Computed values

Q: What does r²SCAN give for an O atom (bonded to 1 In, 1 Ga and 1 Zn; 3.83 Å from the defect) at an O vacancy (charge 0; the missing O was bonded to 2 In and 1 Ga; nearest metals Ga at 1.5 Å, In at 1.7 Å, In at 2.5 Å, Ga at 2.8 Å and Zn at 3.1 Å) in amorphous In-Ga-Zn oxide (In:Ga:Zn = 2:3:1) (remark: not checked against measurements; a learned potential made the glass; with the core hole its sign may differ)?
A: The initial-state O 1s core-level shift (CLS) from the mean O binding energy in the defect-free film is -0.16 eV and the initial-state contribution to the O 1s binding energy shift, referenced to the same atom with no defect present is -0.10 eV.

Q: What does HSE give for cobalt on a lattice site in C (space group Fd-3m) (charge -2, spin 3/2, about Td symmetry, nucleus: C with 4 C at 1.52 to 1.54 Å, 5.06 Å from the atom with the most spin, mean of 12 alike)?
A: The principal ¹³C hyperfine coupling constant of smallest magnitude is 0.47 MHz, the middle principal component of the carbon-13 HFC tensor (ordered by magnitude) is 0.56 MHz, the largest-magnitude principal value of the ¹³C hyperfine tensor is 1.20 MHz and the core-polarization contribution to the ¹³C isotropic hyperfine coupling constant is -0.12 MHz.

Task: estimate the r²SCAN result for an O atom (bonded to 3 In at 2.03 to 2.07 Å) in a-In–Ga–Zn–O with cation ratio In:Ga:Zn = 3:2:1 (defect-free quenched configuration #4) (remark: such values missed their lab check; a learned potential made the glass).
Answer: ¹⁷O quadrupole coupling C_Q (eQV_zz/h) 5.51 MHz and quadrupolar asymmetry 0.22

Task: estimate the binary-encounter-Bethe (BEB) theory on Hartree-Fock orbitals with an ωB97M-V threshold result for gaseous P(OH)(OiPr)2 (name: hydroxydiisopropoxyphosphine) (remark: not checked against measurements).
Answer: total electron-impact ionization cross section Q_ion(10 eV) 0.139 Å², total electron-impact ionization cross section Q_ion(12 eV) 0.461 Å², total electron-impact ionization cross section Q_ion(15 eV) 1.72 Å², total electron-impact ionization cross section Q_ion(20 eV) 6.15 Å², total electron-impact ionization cross section Q_ion(30 eV) 13.6 Å² and total electron-impact ionization cross section Q_ion(50 eV) 20.4 Å²

Q: What does HISS give for N-on-O substitutional defect near the amorphous SiO2/amorphous InGaZnO4 heterointerface (3.0 Å into the amorphous InGaZnO4 from interface 1, at a site bonded to 1 Ga + 1 In + 2 Zn, Fermi level at the VBM of amorphous InGaZnO4, against N2 molecules and O2 molecules) (remark: one site in one model; includes a wider rearrangement of the stack; not converged with the cell's size; not checked against measurements)?
A: The formation energy (q = +2) is 0.35 eV.

Task: estimate the GGA-PBEsol result for a single W adatom on N-covered Rh(111) (θ_N = 0.25 ML) (remark: the same calculation in r2SCAN+rVV10 missed its lab check on metal adatoms; the added element's arrangement is assumed).
Answer: adatom adsorption energy E_ads (gas-phase atom as zero, negative if bound) -8.627 eV

Task: estimate the HSE result for Hf on Ga's site in zinc-blende GaP (space group F-43m) (charge -1, spin 1, about C3v symmetry, nucleus: Ga with 4 P at 2.34 to 2.37 Å, 3.91 Å from the atom with the most spin, mean of 3 alike) (remark: the isotropic part lacks core polarization).
Answer: smallest-magnitude principal value of the ⁶⁹Ga hyperfine tensor 129 MHz, ⁶⁹Ga A-tensor eigenvalue of intermediate magnitude 129 MHz and ⁶⁹Ga A-tensor eigenvalue of largest magnitude 134 MHz

Task: estimate the DD-PBE0 on HSE06 geometries result for a complex of a strontium-for-hafnium substitution and a tin-for-hafnium substitution in monoclinic HfO2 (-1 charge state, S = 1/2, symmetry close to C1) (remark: this charge is never the stable one).
Answer: net unpaired spin on all hafnium atoms combined -0.02 electrons, net unpaired spin on all oxygen atoms combined 1.01 electrons, net unpaired spin on all tin atoms combined -0.01 electrons and net unpaired spin on all strontium atoms combined 0.01 electrons

Task: estimate the harmonic transition-state theory on RPBE//rev-vdW-DF2 result for Al(CH2CHCH2)I2(ads) → AlI2(ads) + CH2CHCH2(ads) on NiAl(100) with Al termination (remark: an adsorbate has partly split).
Answer: log10 of the reverse reaction rate per site in s⁻¹ at unit coverages and 300 °C 6.1

Q: What does HSE give for C_Si near the SiO2/4H-SiC polar-face interfaces (model 3) (interface 1 between SiO2 and the Si face, (0001), of 4H-SiC, site 0.8 Å into the 4H-SiC, bonded to 3 C and 1 O) (remark: one site in one model; its rebonding leaves an atom further out short of a bond; this method missed its lab check)?
A: The thermodynamic transition level ε(+2/0) relative to the 4H-SiC valence band maximum is 0.11 eV, the thermodynamic charge-transition level ε(+2/0) below the conduction-band minimum of 4H-SiC is 3.02 eV, the (+2/0) charge transition level above the VBM of amorphous SiO2 is 2.63 eV and the E_c − E(+2/0), amorphous SiO2 is 4.84 eV.

Task: estimate the rev-vdW-DF2//r2SCAN+rVV10 result for OH adsorbed on hydroxylated wurtzite ZnO(0001), with 5.6 bridging OH per nm² (molecularly adsorbed at 0.92 per nm²) (remark: not checked against measurements; a self-trapped state could be lower; the gap nearly closes, so it's sensitive to the cell and method; the slab has an unscreened polarization field; a bond of the surface opens).
Answer: adsorption energy E_ads (negative = exothermic) -1.94 eV

Task: estimate the HSE result for an N dangling bond (backed by three Ga) near the interface of SiO2 on the polar faces of Al0.25Ga0.75N (0.9 Å into the Al0.25Ga0.75N from interface 2, the N face, (000-1), of Al0.25Ga0.75N against SiO2, total charge 0, reaction: N-H + H′2 → N-H′ + HH′) (remark: one path at one site in one model; not checked against measurements).
Answer: activation barrier in the forward direction 2.52 eV, reverse barrier 2.52 eV and reaction energy ΔE_r (E_FS − E_IS) 0.00 eV